compound & space group & method & shear modulus (Hill average) [GPa] & Young's modulus (Hill average) [GPa] \\
\hline
SiGe & Imm2 & PET-OMat-S (machine-learned potential) & 52.99 & 127.7 \\